Simulation summary

TaSn2S2Se4 (space group P3m1) was studied in r2SCAN+rVV10, where its density of states within about 0.4 eV of the Fermi energy equals 0.240 states/eV per atom.

Silver incorporated on the tantalum sublattice (AgTa) in TaSi₂ (tantalum disilicide) (space group P3₂12, no. 153) (1 in 9) was studied in optB86b-vdW, where its density of states within about 0.4 eV of the Fermi energy equals 0.311 states/eV per atom.

Within HSE03, Ni substituting for Sn in CoSn2 (space group I4/mcm) (25% Ni) is found to have a density of states within about 0.4 eV of the Fermi energy of 0.386 states/eV per atom.

A neutral molybdenum vacancy defect (VMo) in MoScB₂ (space group Amm2, no. 38) (28-atom cell) was studied in HSE12+SOC, where its density of states within about 0.4 eV of the Fermi energy equals 0.298 states/eV per atom.

The neutral antimony self-interstitial (Sbᵢ) in Pt₃LaSb (space group I4mm, no. 107) (25-atom cell) was studied in r2SCAN+SOC, where its density of states within about 0.4 eV of the Fermi energy equals 0.449 states/eV per atom.

Sodium incorporated on the calcium sublattice (NaCa) in AuCaSr₂ (space group Cmcm, no. 63) (1 in 6) was studied in r²SCAN, where its density of states within about 0.4 eV of the Fermi energy equals 0.858 states/eV per atom.

Within r2SCAN+rVV10, W substituting for Ta in Ta3Mn (space group Pm-3n) (1 in 24) is found to have a density of states within about 0.4 eV of the Fermi energy of 0.951 states/eV per atom.

Tin incorporated on the germanium sublattice (SnGe) in Ti₅Ge₃ (space group P3̄1m, no. 162) (1 in 18) was studied in vdW-DF3-opt1, where its density of states within about 0.4 eV of the Fermi energy equals 0.785 states/eV per atom.